First-principles data

With DFT-r2SCAN, we obtain for In5Au (C2/m, no. 12) a bare intraband plasma frequency ħω_p of 7.24 eV, a lowest bare plasma energy over all polarisations of 6.46 eV, a lowest plasmon excitation energy of 11.00 eV, a localized surface plasmon resonance quality factor −ε_1/ε_2 at 633 nm of 1.6, a solar absorptance of an opaque sample of 16 % and a daylight transmission at 10 nm thickness of 15 %.